DFT results

[hybrid DFT (HSE06)] wurtzite AlN (space group P63mc), O on N's site next to Ti on Al's site, charge -1, spin 3/2, about C1 symmetry, nucleus: Al with 4 N at 1.81 to 1.90 Å, 3.2 Å from the atom with the most spin (remark: the isotropic part lacks core polarization): isotropic ²⁷Al HFCC = 12.4 MHz, ²⁷Al dipolar hyperfine coupling b (A_∥ = a_iso + 2b) = 0.78 MHz
[r2SCAN on HSE06 geometries] theta-Al2O3, complex formed by a vacancy on the aluminum sublattice and nitrogen substituting for oxygen, charge 0, spin 1, on the Al site with 4 O at a mean 1.77 Å and the O site with 3 Al at a mean 1.83 Å, about Cs symmetry, nucleus: Al with 6 O at 1.89 to 1.98 Å, part of the defect, 3.75 Å from the atom with the most spin (remark: the isotropic part lacks core polarization): isotropic ²⁷Al HFCC = -0.10 MHz, ²⁷Al dipolar hyperfine coupling b (A_∥ = a_iso + 2b) = 0.36 MHz